RPBE//r²SCAN+rVV10 run on GaN(0001) with co-adsorbed H on surrounding sites, reaction H2O(g) + Cl* → OH* + HCl(g) (exchange with a surface group; the molecule's H atom bonds to the surface group's Cl atom, and the rest of the molecule stays on the surface) at a surface Ga atom, three out of four top-layer atoms carry H, as does an Ga next to the site, 1.05 nm² simulation cell (remark: not checked against measurements; no saddle was found) finished: energy barrier measured from the adsorbed state = 1.68 eV
ωB97M-V//r²SCAN+rVV10 run on bare InAs(110) surface, reaction Si2H6(g) → SiH3* + SiH3* (dissociative adsorption; SiH3 goes to the In atom and SiH3 to the As atom) at two bonded surface atoms (bare In and bare As), 1.57 nm² surface cell (remark: r2SCAN+rVV10 missed its lab check on barriers) finished: energy barrier measured from the adsorbed state = 1.61 eV, relative energy of the transition state (zero = separated reactants) = 0.96 eV, Ea,rev = 2.02 eV, max(Ej − Ei) over all states i and later states j of the reaction path = 1.61 eV
r²SCAN+rVV10 run on fluorinated anatase TiO2(001), with 4.7 terminal F per nm², etch step *TiF + HCl(g) → *TiF-Cl + H (on 1 O) (HCl splitting its H-Cl bond), 1.28 nm² cell (remark: not checked against measurements; a higher saddle may lie on the way; the saddle covers only a later part of the step) finished: energy barrier from the adsorbed state = 0.36 eV, apparent activation barrier relative to the separated reactants = -0.12 eV, largest cumulative energy rise between any state and a later one on the reaction pathway = 0.36 eV
RPBE//r²SCAN+rVV10 run on F/NH-terminated β-Si3N4(0001) (6.0 F/nm², 6.0 NH/nm²), etch step (*N)2(*NH)SiF + FNO(g) → (*N)2SiF2 + *NH(NO) (FNO breaking the Si-N back bond (to *NH)), 1.50 nm² surface cell (remark: r2SCAN+rVV10 missed its lab check on barriers; a lower path may exist) finished: activation energy Ea with respect to the adsorbed reactant state = 1.86 eV, transition state energy ETS referenced to the free reactants = 1.94 eV, reverse activation energy from an intermediate = 0.13 eV, overall forward barrier (maximum energy rise between any two states in reaction order) = 1.94 eV
HSE06-D3(BJ)//r²SCAN+rVV10 run on bare (110)-oriented GaSb substrate, etch step *GaF + HF(g) → *GaF-F + H (on 1 Sb), where F is shared with Ga (HF splitting its H-F bond; once the site has reacted with 1 HF), 1.58 nm² surface cell (remark: not checked against measurements) finished: activation energy Ea with respect to the adsorbed reactant state = 0.73 eV, transition state energy ETS referenced to the free reactants = 0.05 eV, Ea,rev = 0.29 eV
HSE06-D3(BJ)//r²SCAN+rVV10 run on hexacoordinate site on the (01-12) face of GaF3, ligand transfer F* + SiHCl(CH3)2 → Cl* + SiHF(CH3)2, which hands Cl to a top Ga atom (originally bonded to 6 F), 2.01 nm² surface cell (remark: r2SCAN+rVV10 missed its lab check on barriers; a lower path may exist) finished: energy barrier from the adsorbed state = 0.96 eV, apparent activation barrier relative to the separated reactants = -0.14 eV, reverse barrier from the adsorbed products = 1.69 eV
HSE06-D3(BJ)//r²SCAN+rVV10 run on hydroxylated wurtzite ZnO(0001) with 5.6 bridging OH/nm², reaction O-H* + SiH3(NiPr2) → O-SiH3* + HNiPr2 (first ligand exchange), 1.08 nm² surface cell (remark: r2SCAN+rVV10 missed its lab check on barriers; a barrierless path may exist; a higher saddle may lie on the way; other bonds change too; the polar slab has an unscreened field) finished: energy barrier measured from the adsorbed state = 0.32 eV
r²SCAN+rVV10 run on AlAs(110) slab, otherwise clean, reaction Cl* + H* → HCl(g) (recombinative desorption) at two top atoms that face each other across a trough (Al-Cl and As-H), 1.36 nm² supercell (remark: this method missed its lab check on barriers; no saddle was found) finished: activation energy Ea = 1.53 eV
r²SCAN+rVV10 run on Si(100)-(2×1), with one Cl on each dimer atom, etch step (*Si)2(*SiCl)SiCl + HCl(g) → (*Si)(*SiCl)SiCl2 + *SiH (HCl breaking the Si-Si back bond; doped with As; As in place of a subsurface Si, two bonds from the site), 1.18 nm² cell (remark: this method missed its lab check on barriers; a lower path may exist; a state is metallic, and so sensitive to the k-mesh; for very heavy doping, and the dopant's effect is uncertain by about 0.1 eV; other bonds change too) finished: activation energy Ea with respect to the adsorbed reactant state = 1.65 eV, transition state energy ETS referenced to the free reactants = 1.48 eV, reverse activation energy from an intermediate = 1.06 eV, overall forward barrier (maximum energy rise between any two states in reaction order) = 1.65 eV
ωB97M-V//r²SCAN+rVV10 run on bare α-quartz SiO2(0001), closed by siloxane bridges, etch step (*O)2SiF2 + H2O(g) → (*O)SiF2(OH) + *OH (H2O breaking the Si-O back bond; once the site has reacted with 2 HF), 1.44 nm² surface cell (remark: r2SCAN+rVV10 missed its lab check on barriers) finished: energy barrier from the adsorbed state = 1.09 eV, apparent activation barrier relative to the separated reactants = 0.76 eV, reverse reaction barrier = 0.97 eV
r²SCAN+rVV10 run on a-Si:H with C_H = 10 at.% (simulation cell: H12Si108), reaction Si-H + HCl → Si-Cl + H2 of one molecule with one Si-H bond, at a 1.5 Å bond chosen as representative, where the Si under attack has one H neighbor at 1.50 Å and three Si at 2.33, 2.35 and 2.48 Å, and the leaving H is bound to 1 Si (remark: barely checked against measurements; a learned potential made the glass; probably about 0.2 eV too low, to judge by coupled cluster on molecules) finished: E_act with respect to the molecule's most favorable state next to the bond = 0.28 eV
rev-vdW-DF2//r²SCAN+rVV10 run on F-terminated Ge(100)-(2×1) (one F per dimer atom), etch step (*Ge)GeF3 + HCl(g) → *GeH + GeClF3(g) (HCl breaking the last Ge-Ge back bond; once the site has reacted with 2 F2), 1.28 nm² surface cell (remark: r2SCAN+rVV10 missed its lab check on barriers; other bonds change too) finished: activation energy Ea with respect to the adsorbed reactant state = 1.48 eV, transition state energy ETS referenced to the free reactants = 1.13 eV
RPBE//r²SCAN+rVV10 run on Si0.5Ge0.5(100)-(2×1), with one Cl on each dimer atom, etch step (*Ge)(*Si)GeCl2 → the surface without it + GeCl2(g) (GeCl2 leaving; once the site has reacted with 1 HCl), at the Ge that starts bonded to Cl at 2.17, Cl at 2.18, Si at 2.41 and Ge at 2.45 Å, whose 2.41 Å bond breaks, whose 2.45 Å bond breaks, 1.22 nm² cell (remark: r2SCAN+rVV10 missed its lab check on barriers; includes the strain of a crowded layer; one random arrangement of the alloy) finished: reaction barrier height = 1.13 eV, reverse activation energy from an intermediate = 0.73 eV, overall energy barrier (largest increase from any state to a subsequent one, including desorption) = 1.13 eV
HSE06-D3(BJ)//r²SCAN+rVV10 run on amorphous InGaZnO4 with 6.9 OH per nm², reaction O-SiH(NMe2)2* + H2O → O-SiH(NMe2)(OH)* + HNMe2 (co-reactant's ligand exchange; following O-H* + SiH(NMe2)3 → O-SiH(NMe2)2* + HNMe2; the grafted Si is bonded to one O of the surface), 1.16 nm² cell (remark: r2SCAN+rVV10 missed its lab check on barriers; a higher saddle may lie on the way; one patch of a glass that a learned potential made) finished: activation barrier, largest rise from a minimum to a saddle = 0.78 eV, transition state energy ETS referenced to the non-interacting reactants = 0.04 eV, reverse-direction barrier height, max rise from a minimum to a saddle = 1.49 eV, overall energy barrier including desorption (largest rise from any state to a subsequent one) = 1.08 eV
ωB97M-V//r²SCAN+rVV10 run on adsorbate-free hexagonal La2O3(0001) surface, ligand transfer O* + SOCl2 → O-SOCl* + Cl*, which hands Cl to a top La atom (originally bonded to 6 O), 1.20 nm² surface cell (remark: not checked against measurements; a lower path may exist) finished: energy barrier from the adsorbed state = 0.07 eV, apparent activation barrier relative to the separated reactants = -0.78 eV, reverse reaction barrier = 1.77 eV, largest cumulative energy rise between any state and a later one on the reaction pathway = 0.07 eV
PBE0-D3(BJ) on r²SCAN+rVV10 geometries run on Hf2Si2O5N2 with an amorphous structure, reaction Si-O + H2 → Si-H + H-O of one molecule with one Si-O bond, one low-TS site: 1.61 Å Si–O bond, target Si with 3 O and 1 N nearest neighbours, departing O with 1 Si and 1 Hf nearest neighbours at an angle of 97° to the bond (remark: barely checked against measurements; a learned potential made the glass; other bonds change too; probably about 0.2 eV too low, to judge by coupled cluster on molecules; the search is unsure in glasses with a metal; includes the molecule's move from another atom, where it may react more easily; the attacked bond doesn't fully break; a higher saddle may lie on the way) finished: E_act with respect to the molecule's most favorable state next to the bond = 0.82 eV